Q: What does r2SCAN give for Hf₃V₈Mo (space group R3m)?
A: The resistivity × MFP, worst axis is 18.6 ×10⁻¹⁶ Ω m² and the spin polarization P of the electric current is 38 %.

Task: estimate the r2SCAN result for YCu₄Si₃ (space group P4/mmm).
Answer: resistivity × MFP, worst axis 14.6 ×10⁻¹⁶ Ω m²

Q: What does r2SCAN give for Ti₂Ta₃W₂ (space group C2/m)?
A: The resistivity × MFP, worst axis is 13.9 ×10⁻¹⁶ Ω m².

Q: What does r2SCAN give for Cr₄Rh₂Ir₃ (space group C2/m)?
A: The resistivity × MFP, worst axis is 22.3 ×10⁻¹⁶ Ω m².

Q: What does r2SCAN give for Ba₂AgIn₃Al₄ (space group P4̄m2)?
A: The resistivity × MFP, worst axis is 48.0 ×10⁻¹⁶ Ω m².

Task: estimate the r2SCAN result for HfTiMn2 (space group P4/mmm).
Answer: resistivity × MFP, worst axis 8.37 ×10⁻¹⁶ Ω m² and spin polarization P of the electric current 25 %

Q: What does r2SCAN give for SrCu₂Ag (space group R3m)?
A: The resistivity × MFP, worst axis is 37.8 ×10⁻¹⁶ Ω m².

Q: What does r2SCAN give for Eu₃Co₂In₁₅ (space group P4/mbm)?
A: The resistivity × MFP, worst axis is 53.4 ×10⁻¹⁶ Ω m².

Task: estimate the r2SCAN result for PdCuAl₂ (space group P4/mmm).
Answer: resistivity × MFP, worst axis 11.1 ×10⁻¹⁶ Ω m²

Q: What does r2SCAN give for La₄CoAu (space group C2/c)?
A: The resistivity × MFP, worst axis is 36.5 ×10⁻¹⁶ Ω m².

Task: estimate the r2SCAN result for Ca₃Al₂Sn₄ (space group C2/m).
Answer: resistivity × MFP, worst axis 331 ×10⁻¹⁶ Ω m²

Task: estimate the r2SCAN result for Ti3CSb (space group Cmcm).
Answer: resistivity × MFP, worst axis 30.0 ×10⁻¹⁶ Ω m²

Q: What does r2SCAN give for Ga₅Al (space group Cmmm)?
A: The resistivity × MFP, worst axis is 6.69 ×10⁻¹⁶ Ω m².

Q: What does r2SCAN give for SrPt₂SnGe (space group P4/nmm)?
A: The resistivity × MFP, worst axis is 38.8 ×10⁻¹⁶ Ω m².

Q: What does r2SCAN give for PtRuO₄ (space group Cmmm)?
A: The resistivity × MFP, worst axis is 638 ×10⁻¹⁶ Ω m².

Task: estimate the r2SCAN result for NiRh2Cu (space group I-4m2).
Answer: resistivity × MFP, worst axis 13.1 ×10⁻¹⁶ Ω m²